First-principles data

ordered Hf<sub>0.5</sub>Zr<sub>0.5</sub>O<sub>2</sub> in Pc, (F<sub>O</sub> + H<sub>i</sub>) complex, on the O site with 1 Hf + 2 Zr neighbours at a mean 2.11 Å, net spin 1 μB at charge +1 and 0 μB at charge 0, in a metastable form at charge +1 by DFT-HSE06 (remark: one charge is never the lowest (negative U); the host also self-traps holes; such barriers missed their lab check, and real ones can be far lower) → height of the crossing point above the initial-state minimum in the configuration coordinate diagram, hole capture at q = 0 0.04 eV, E<sub>b</sub> (Marcus), hole capture, q = 0 0.01 eV
m-HfO<sub>2</sub>, (Sn<sub>Hf</sub> + Li<sub>i</sub>) complex, net spin 1 μB at charge 0 and 0 μB at charge -1, in a metastable form at charge 0 by HISS (remark: one charge is never the lowest (negative U); such barriers missed their lab check, and real ones can be far lower) → classical electron trapping barrier from configuration-coordinate potential energy curves, defect charge 0 before capture 0.09 eV, Marcus electron-capture barrier, q = 0 0.07 eV